First-principles data

Li4NCl (R-3m, rhombohedral), -3% biaxial strain in the (0001) plane, other dimensions held
functional: WC
calculated smallest direct gap: 2.057 eV

Ga3Al2P5 (Cm), -2% uniaxial strain along [100]
functional: HSE06@PBE
calculated smallest direct gap: 2.877 eV

PbS (Cmcm, orthorhombic)
functional: HSE06@PBE
calculated smallest direct gap: 1.735 eV
expt.: PbS (rocksalt, Fm-3m): smallest direct gap = 0.41 eV (300 K)

K4PtPdC4 (P-3m1)
functional: DFT-PBEsol
calculated smallest direct gap: 1.137 eV

HfTiO4 (Pmmn, orthorhombic), at 20 GPa
functional: DFT (LDA)
calculated smallest direct gap: 2.232 eV

Cu2InScO4 (P-3m1, trigonal), on the lattice of Cu2InAlO4
functional: rev-vdW-DF2+U
calculated smallest direct gap: 1.903 eV

Si2GeO6 (C2, monoclinic), +0.5% uniaxial strain along [010]
functional: HSE06@PBE
calculated smallest direct gap: 6.777 eV

AgCuTa2O6 (R32, rhombohedral)
functional: DFT-PBEsol
calculated smallest direct gap: 0.797 eV